Q: What does r²SCAN give for NaCeSe2 (space group R-3m)?
A: The highest spin magnetic moment among all atomic sites is 1.011 μB.